Calculated properties

Within r2SCAN+rVV10, Vac_Zr^× (site 2 of 3) in YZr5N6 [C2/m, No. 12] (36-atom cell, from the pure elements) (remark: doubtful: it includes the strain energy of another functional's geometry) is found to have an energy of formation of 3.08 eV.

Vac_As^× (site 2 of 4) in Ta3MoAs4P4 [Cm, No. 8] (36-atom cell, from the pure elements) was studied in r2SCAN, where its energy of formation equals 1.40 eV.

Pd_Sc^× in Sc2Pd8Te [P4/mmm, No. 123] (33-atom cell, from the pure elements) was studied in PBEsol, where its energy of formation equals 3.66 eV.

Within r2SCAN, a neutral N-on-C antisite in Sc4CNSe2 [P2/m] (32-atom cell, from the pure elements) is found to have an energy of formation of -1.87 eV.

Within MACE-MPA-0 (machine-learned potential), Pd_Fe^× in FePt6Pd [P4/mmm, No. 123] (32-atom cell, from the pure elements) is found to have an energy of formation of 0.82 eV.

Vac_La^× in LaY5Al4 [P4/mmm, No. 123] (40-atom cell, from the pure elements) was studied in r2SCAN+SOC (remark: doubtful: it includes the strain energy of another functional's geometry), where its energy of formation equals 1.54 eV.

Within PBEsol, Hf_Pt^× (site 2 of 4) in HfPt9Sn2 [P4/mmm, No. 123] (24-atom cell, from the pure elements) is found to have an energy of formation of -0.78 eV.

Within optB86b-vdW, Va_Ga^× in V3GaC2 [P6_3/mmc, No. 194] (48-atom cell, from the pure elements) (remark: doubtful: it includes the strain energy of another functional's geometry) is found to have an energy of formation of 2.45 eV.

Within r2SCAN+rVV10, W_i^× in WMo3S2Te6 [Imm2, No. 44] (24-atom cell, from the pure elements) (remark: doubtful: the cells may differ in a second way, such as a distortion that only some of them made, so their differences needn't come from the stated change) is found to have an energy of formation of 4.09 eV.

Within r2SCAN, C_i^× in SnSi4C2Ge3 [Cm, No. 8] (30-atom cell, from the pure elements) is found to have an energy of formation of 1.09 eV.

Within HSE06, Vac_Fe^× (13-fold site) in Fe6Ge2P [P-62m, No. 189] (27-atom cell, from the pure elements) (remark: doubtful: it includes the strain energy of another functional's geometry) is found to have an energy of formation of 0.47 eV.

A neutral Pt vacancy (4-fold site) in MgLa2Pt3Sn4 [P-4m2] (30-atom cell, from the pure elements) was studied in HSE06 (remark: doubtful: it includes the strain energy of another functional's geometry), where its energy of formation equals 2.51 eV.

Within PET-MAD-S 1.6 (machine-learned potential), Pd_Zr^× (site 2 of 2) in ZrPdAs [P6_3/mmc, No. 194] (36-atom cell, from the pure elements) is found to have an energy of formation of 2.37 eV.

Vac_Ge^× (site 2 of 15) in ordered Sn0.0625Ge0.9375 [R3m, No. 160] (48-atom cell, Sn-rich) was studied in SevenNet-l3i5 (machine-learned potential), where its energy of formation equals 1.66 eV.

A neutral Zn-on-Au antisite (14-fold site) in SrAu10Zn2 [P-1] (26-atom cell, from the pure elements) was studied in PBEsol, where its energy of formation equals -0.09 eV.

Within PET-MAD-S 1.6 (machine-learned potential), Vac_Ti^× (next to 4 Ag and 8 Ti) in Ti4AuAg [P4/mmm, No. 123] (24-atom cell, from the pure elements) is found to have an energy of formation of 2.61 eV.